tetragonal KHBr₂ (space group I4/mcm, No. 140), S-for-Br substitution, substitution level 1/16 | DFT-PBEsol | net spin moment of the cell 1 μB | largest spin moment on one atom 0.150 μB
monoclinic Na₂MnNiO₄ (space group P2/m, No. 10), neutral Mn-on-Ni antisite defect, 32 atoms per supercell | DFT (r2SCAN) | net spin moment of the cell 23 μB | largest spin moment on one atom 3.304 μB
zinc-blende indium phosphide, Er-for-In substitution, substitution level 1/16 | DFT (r2SCAN) | net spin moment of the cell 3 μB | largest spin moment on one atom 2.848 μB
triclinic MgCu₂P₂O₈ (space group P1, No. 1), neutral Cu vacancy (site 2 of 2), 26 atoms per supercell | GAM | net spin moment of the cell 0.999 μB | largest spin moment on one atom 0.600 μB
triclinic InAl₅As₆ (space group P1, No. 1), neutral Al-on-As antisite defect (site 3 of 3), 36 atoms per supercell | DFT (r2SCAN) | net spin moment of the cell 2 μB | largest spin moment on one atom 0.336 μB
tetragonal VFe₂Pt₉ (space group P4/mmm, No. 123), neutral vanadium-on-Pt antisite defect (site 1 of 4), 48 atoms per supercell | DFT (r2SCAN) (remark: doubtful) | net spin moment of the cell 45.81 μB
cubic Ba₂UNiO₆ (space group Fm3̄m, No. 225), neutral U vacancy, 40 atoms per supercell | DFT-PBEsol (remark: doubtful: the moment doesn't fit the electron count, so bands are partly filled on this k-mesh) | net spin moment of the cell 5.554 μB | largest spin moment on one atom 0.899 μB
monoclinic VSnS₂Se₂ (space group Cm, No. 8), I-for-Se substitution (next to 1 Sn and 2 V), substitution level 1/12 | HSEsol | net spin moment of the cell 7 μB | largest spin moment on one atom 1.673 μB
rhombohedral Cu₂Cr₃SbS₈ (space group R3̄m, No. 166), Fe-for-Cu substitution, substitution level 1/4 | hybrid DFT (HSE06) | net spin moment of the cell 21.02 μB | largest spin moment on one atom 3.440 μB
tetragonal Ba₃In₂O₅Se (space group P4/mmm, No. 123), P-for-Se substitution, substitution level 1/4 | SOGGA | net spin moment of the cell 1.002 μB
hexagonal lithium manganese borate (LiMnBO₃) (space group P6̄, No. 174), neutral interstitial F, 36 atoms per supercell | DFT-PBEsol (remark: not the ground state) | net spin moment of the cell 29 μB | largest spin moment on one atom 4.162 μB
Rb3ZnH5 (space group I4/mcm), Cu substituting for Zn, 1 in 4 | DFT (r2SCAN) | net spin moment of the cell 1 μB | largest spin moment on one atom 0.370 μB
tetragonal silicon disulfide, Re-for-Si substitution, substitution level 1/8 | OFR2 | net spin moment of the cell 0.999 μB | largest spin moment on one atom 0.624 μB | median energy of the optical transitions 5.732 eV
IrAlF6 (space group R-3), neutral Ir vacancy, 32-atom cell | DFT (r2SCAN) | net spin moment of the cell 3 μB | largest spin moment on one atom 0.545 μB
Ga₄Te₂SeS, neutral Ga vacancy (site 7 of 8) in a sheet, 32 atoms per supercell | PBEsol+D3(BJ) (remark: doubtful) | net spin moment of the cell 0.327 μB | largest spin moment on one atom 0.055 μB
orthorhombic MgZn₂CrN₄ (space group Pmn2₁, No. 31), Ga-for-Zn substitution, substitution level 1/8 | DFT-PBEsol | net spin moment of the cell 1 μB | largest spin moment on one atom 0.235 μB
zinc-blende silicon carbide, Mg-for-Si substitution, substitution level 1/27 | PBEsol+D3(BJ) | net spin moment of the cell 1.993 μB | largest spin moment on one atom 0.110 μB
Mg2ZnBN3 (space group P63/mmc), Li substituting for Zn, 1 in 6 | DFT (r2SCAN) (remark: doubtful: the moment doesn't fit the electron count, so bands are partly filled on this k-mesh) | net spin moment of the cell 0.680 μB | largest spin moment on one atom 0.178 μB
YFBr₂, neutral F vacancy in a sheet, 36 atoms per supercell | DFT (r2SCAN) | net spin moment of the cell 1 μB | largest spin moment on one atom 0.077 μB
orthorhombic Ag₃PSe₄ (space group Pmn2₁, No. 31), Fe-for-P substitution, substitution level 1/4 | PBEsol+U (remark: doubtful: the moment doesn't fit the electron count, so bands are partly filled on this k-mesh) | net spin moment of the cell 3.448 μB | largest spin moment on one atom 3.574 μB
orthorhombic Cd₄Zn₃Te₇ (space group Imm2, No. 44), Sb-for-Cd substitution (site 4 of 4), substitution level 1/8 | DFT-PBEsol (remark: doubtful: the moment doesn't fit the electron count, so bands are partly filled on this k-mesh) | net spin moment of the cell 0.779 μB | largest spin moment on one atom 0.260 μB
orthorhombic Cd₅ZnSTe₅ (space group Pmm2, No. 25), neutral native Cd interstitial, 24 atoms per supercell | DFT (r2SCAN) (remark: doubtful) | net spin moment of the cell 0.075 μB
monoclinic In₅Ga₃Te₄Se₄ (space group Pm, No. 6), Br-for-Te substitution (site 4 of 4), substitution level 1/8 | rev-vdW-DF2 (remark: doubtful) | net spin moment of the cell 0.111 μB | largest spin moment on one atom 0.014 μB
zinc-blende BP (space group F-43m), Br substituting for P, 1 in 27 | TPSS (remark: doubtful: the moment doesn't fit the electron count, so bands are partly filled on this k-mesh) | net spin moment of the cell 0.667 μB | largest spin moment on one atom 0.039 μB
orthorhombic phosphorus pentabromide (PBr₅) (space group Pbcm, No. 57), neutral P vacancy, 48 atoms per supercell | DFT-PBEsol | net spin moment of the cell 1 μB | largest spin moment on one atom 0.227 μB
tetragonal K₃PtH₅ (space group P4/mbm, No. 127), Ag-for-Pt substitution, substitution level 1/4 | DFT (r2SCAN) | net spin moment of the cell 1 μB | largest spin moment on one atom 0.208 μB
monoclinic PdSnS₄ (space group C2/m, No. 12), Br-for-S substitution (next to 1 Pd and 2 Sn), substitution level 1/36 | BEEF-vdW | net spin moment of the cell 1 μB | largest spin moment on one atom 0.333 μB
tetragonal CsNa₂SbSe₄ (space group I4̄2m, No. 121), As-for-Se substitution, substitution level 1/16 | HLE16 | net spin moment of the cell 0.998 μB | largest spin moment on one atom 0.493 μB
In3N2P (space group Cc), Ge substituting for P, 1 in 6 | r2SCAN+D3(BJ)-ATM (remark: doubtful) | net spin moment of the cell 0.407 μB | largest spin moment on one atom 0.105 μB
orthorhombic La₂SnO₅ (space group Pbam, No. 55), P-for-O substitution (next to 4 La), substitution level 1/20 | DFT (r2SCAN) | net spin moment of the cell 1 μB | largest spin moment on one atom 0.520 μB
trirutile-type nickel tantalate, vanadium-for-Ni substitution, substitution level 1/4 | DFT-PBEsol (remark: doubtful: the moment doesn't fit the electron count, so bands are partly filled on this k-mesh) | net spin moment of the cell 7.441 μB | largest spin moment on one atom 1.621 μB
tetragonal RbCl₂ (space group I4/mmm, No. 139), neutral native Rb interstitial, 30 atoms per supercell | DFT-PBEsol (remark: doubtful) | net spin moment of the cell 1 μB